AsSbSe2Te (P2/m)
functional: r2SCAN+D3(BJ)
Hill shear modulus: 21.43 GPa
polycrystalline Young's modulus (Hill): 53.04 GPa
Hill-averaged Poisson ratio: 0.237